In experiments on CsK2Sb (cubic, Fm-3m), the band gap is 1.0 eV (p-type photocathode).
Q: What does HSE06 hybrid DFT give for cubic CsK2Sb [#225] (-1% (001) biaxial strain)?
A: The calculated smallest direct gap is 1.632 eV.

Task: estimate the DFT-LDA result for cubic Sr3MgO [#221].
Answer: formation enthalpy -1.23 eV per atom

Q: What does r2SCAN meta-GGA give for InGa2N2Sb [P1]?
A: The density is 6.464 g/cm³, the mean nearest-neighbor separation is 2.117 Å and the average distance from N to its 4 nearest neighbors is 2.092 Å.

Q: What does PET-OMAD-S (machine-learned potential) give for trigonal In2NP [#156] (at 0.5 gigapascals)?
A: The volume is 20.0 Å^3/atom.

Task: estimate the HSE06 hybrid DFT result for ZrNbGe2Sb2 [P4mm] (-3% biaxial strain in the (001) plane).
Answer: lowest Γ-point phonon frequency excluding acoustic modes (imaginary reported as negative) 112.8 cm⁻¹

Task: estimate the DFT (PBEsol) result for tetragonal ordered SrS0.2Se0.8 [#139] (at 2 gigapascals).
Answer: volume 28.0 Å^3/atom

Q: What does r2SCAN meta-GGA give for trigonal Ti3VC2Sn2 [#156]?
A: The formation enthalpy is -0.72 eV per atom.

Task: estimate the PBEsol0 result for triclinic Mg2Au4SeS7 [#1].
Answer: excess enthalpy over a mechanical mixture of I41/a MgAu2Se4 and I41/a MgAu2S4 2.749 meV atom⁻¹